First-principles data

Nb diffusion along the Σ7 (321)[-111] symmetric tilt grain boundary in bcc Mo / r²SCAN (remark: this method missed its lab check; may depend on the cell's width) / niobium interstitial or interstitialcy migration barrier in the [1-45] direction 3.14 eV
Si-terminated CoSi2(111) surface with one Si atom at 4.5 Å depth replaced by Pd / rev-vdW-DF2 / vertical position of Pd above the clean surface's outermost atoms -4.51 Å / Pd displacement from the ideal lattice site 0.03 Å / closest palladium–cobalt contact distance 2.38 Å / closest palladium–silicon contact distance 2.69 Å / Bader charge on Pd -0.35 e / maximal displacement magnitude among host atoms 0.10 Å
amorphous Ta2O5 with 4.7 OH per nm², Si atom (in ClH2Si; bonded to 2 H and Cl, and to O of the surface) of reacted SiH2Cl2 (split into ClH2Si (on O) and Cl (on Ta)), coverage 0.79 per nm² / PBEsol ΔSCF on r2SCAN+rVV10 geometries (remark: its lab check passed, but had no case like this; one small patch, and a learned potential made the glass; the surface is metastable, as it has a lower form; other products may be lower) / EB(Si 2p3/2) (adsorbate-free surface E_vac = 0, calibrated to one experimental line) 106.58 eV
amorphous HfO2 with 6.7 OH per nm², C atom (bonded to 3 H and N; one of 10 alike) of intact adsorbed Ta(NMe2)5, coverage 0.84 per nm² / PBEsol ΔSCF on r2SCAN+rVV10 geometries (remark: not checked against measurements; one small patch, and a learned potential made the glass; a bond of the surface opens) / C 1s binding energy shift with respect to C bonded to 3 H and N in gaseous pentakis(dimethylamido)tantalum -0.73 eV
AlEt3 adsorbed on fluorinated bixbyite Y2O3(111), with 3.1 bridging F per nm², coverage 0.52 × 10¹⁴ cm⁻², molecular state / rev-vdW-DF2//r2SCAN+rVV10 (remark: not checked against measurements; counts from the monomer, though the vapour can be largely dimers) / adsorption energy (negative if bound) -2.27 eV
ZnMgSe2 (P-4m2), chromium incorporated on the magnesium sublattice, ordered phase of the alloy, optimal growth conditions for incorporation, chemical potentials of 0 eV (Cr) and -1.47 eV (Mg) relative to their elemental references / r2SCAN+rVV10 with HSE06 band edges (remark: not checked against measurements) / E_form at the VBM (q = +2) -0.52 eV / E_form at the VBM (q = +1) -0.23 eV / E_form at the VBM (q = 0) 0.85 eV / E_form at the VBM (q = -1) 3.28 eV / formation energy ΔEf with the Fermi level at the center of the bandgap 0.85 eV
V2AlC (vanadium aluminium carbide) (P63/mmc), vacancy-mediated migration of cadmium, substitutional on the Al site, paired with V_Al / RPBE on r2SCAN geometries (remark: the same calculation in r2SCAN missed its lab check; diffusion in real samples may be far faster) / equilibrium-vacancy diffusion activation energy with μ_Al set to bulk Al 3.36 eV
amorphous SiO2 (4.1 F nm⁻²), etch step (*O)2SiF2 + CF3(g) → (*O)SiF2• + *OCF3 (CF3• breaking the Si-O back bond, from the O side; once the site has reacted with 1 HF), site with one Si atom initially bonded to two F (1.56, 1.57 Å) and two O (1.60, 1.60 Å), 1.45 nm² surface cell / ωB97M-V//r2SCAN+rVV10 with a CCSD(T) cluster correction (remark: not checked against measurements; a structure isn't fully relaxed; one patch of a glass that a learned potential made; one site of one small amorphous model; the surface is metastable, as it has a lower form) / adsorption energy of the reactant in the initial state, negative when bound -0.30 eV / reaction energy ΔEr from the isolated reactants to the product 1.06 eV
gallium zinc oxide (amorphous, 1 Ga per 2 Zn), O atom (bonded to 2 Ga and 1 Zn; 3.28 Å from the defect) at interstitial H (charge -1; as a hydroxyl; nearest metals Ga at 2.3 Å, Zn at 2.4 Å, Zn at 2.6 Å, Zn at 2.7 Å and Zn at 3.0 Å) / LAK on r2SCAN geometries (remark: such values missed their lab check; a learned potential made the glass; metals trap two of the electrons, and in HSE06 such forms are almost never as stable as charge +1; includes a lasting rearrangement of the glass) / nuclear quadrupole coupling constant C_Q of ¹⁷O 4.32 MHz
reaction Rh(C2H4)2(acac)(g) + 7/2 N2H4(g) → Rh(s) + 7 HCN(g) + 2 CO(g) + 11 H2(g), acac: acetylacetonate / ωB97M(2) with measured sublimation enthalpies (remark: the same calculation in ωB97M-V missed its lab check) / reaction enthalpy at 298 K 6.92 eV
single Mn adatom at a square-microfacet (A-type) step on the Ni(111) surface / transition-state theory on r2SCAN+rVV10 with RPBE's prefactor (remark: this method missed its lab check on barriers; the prefactor is assumed, and may be tenfold off) / exchange rate per path for step descent at 25 °C 4200 s⁻¹ / exchange rate per path for step descent at 100 °C 230000 s⁻¹ / exchange rate per path for step descent at 250 °C 2.1e+07 s⁻¹ / exchange rate per path for step descent at 400 °C 2.7e+08 s⁻¹
gaseous MoO2(CH3N(CH3)NH)F / ωB97X-D3(BJ) / electric dipole magnitude 6.31 D